Compound, Space group, Theory, Shear modulus (Hill average) [GPa], Young's modulus (Hill average) [GPa], Energy relative to the R3m structure [meV/atom]
BiSb, "Fm-3m, No. 225", PBE, 26.72, 68.32, 46.94